{"formula": "ordered Sn₀.₅Si₀.₅O₂", "sg": "F4̄3m", "case": "on the lattice of TiSiO4", "xc": "HSE06", "calculated energy gap [eV]": 5.52}
{"formula": "Sb₂B₃N₅", "sg": "R3m", "case": "on the lattice of In2B3N5", "xc": "PBEsol", "mean nearest-neighbour distance [Å]": 1.687, "mean Sb-site bond distance (CN = 4) [Å]": 2.124}
{"formula": "WMoTe4", "sg": "P-6m2", "case": "+3% biaxial strain in the (0001) plane", "xc": "rev-vdW-DF2", "electron effective mass m* [m0]": 0.73}
{"formula": "HfSSe", "case": "isolated sheet", "xc": "TPSS", "ionisation energy [eV]": 5.77}
{"formula": "intermetallic Co₂Ag", "sg": "P3̄m1", "xc": "PBE", "calculated energy gap [eV]": 0.00}
{"formula": "CuAu-type Ga₀.₅In₀.₅As", "case": "-1% biaxial strain in the (001) plane", "xc": "LDA", "remark": "without LO-TO splitting", "top zone-centre optical mode [cm⁻¹]": 249}
{"formula": "Ag₄FCl₃", "sg": "P4/mmm", "case": "+0.5% biaxial strain in the (110) plane", "xc": "PBE+D3(BJ)", "hole eff. mass (directional harmonic avg.) [m0]": 0.674}
{"formula": "ordered Cd₀.₅Hg₀.₅Te", "sg": "P3m1", "xc": "r²SCAN", "electron effective mass m* [m0]": 0.03}
{"formula": "ordered Cd₀.₅Zn₀.₅S", "sg": "P3m1", "case": "+4.5% biaxial strain in the (11-20) plane", "xc": "PBEsol", "V/N [Å³ per atom]": 23.0}
{"formula": "HfNb4N5", "sg": "Immm", "xc": "PBEsol", "a-axis lattice constant [Å]": 3.098, "lattice parameter b [Å]": 4.362, "cell parameter along the c axis [Å]": 15.83, "mass density [g/cm³]": 9.629, "mean nearest-neighbour distance [Å]": 2.181, "minimum first-shell distance around Hf [Å]": 2.173}
{"formula": "ordered Mg₀.₅Zn₀.₅GeO₃", "sg": "R3", "case": "+1.6% uniaxial strain along [0001], other dimensions held", "xc": "SevenNet-0 (machine-learned potential)", "strain energy [meV per atom]": 1.926, "σ (uniaxial, tension positive) [GPa]": 3.713}
{"formula": "Zn2SnSiN4", "sg": "Pc", "xc": "HSE06@PBE", "calculated smallest valence-to-conduction band gap at the same k-point [eV]": 2.469}
{"formula": "silver sulfide Ag₂S", "sg": "Pn3̄m", "xc": "WC", "calculated energy gap [eV]": 1.70, "experimental value": "Ag2S (P21/c): band gap = 1.1 eV (approximate value)"}
{"formula": "intermetallic Rb₅Au₃", "sg": "P3m1", "xc": "PET-OMAD-S (machine-learned potential)", "V/N [Å³ per atom]": 52.7}
{"formula": "InBr", "sg": "Cmcm", "xc": "MACE-MPA-0 (machine-learned potential)", "remark": "without LO-TO splitting", "top zone-centre optical mode [cm⁻¹]": 83}
{"formula": "CsCl-type CsI", "sg": "Pm3̄m", "case": "-1.2% biaxial strain in the (110) plane", "xc": "PBE", "strain energy [meV per atom]": 0.925, "mean in-plane normal stress in the tension-positive convention [GPa]": -0.242}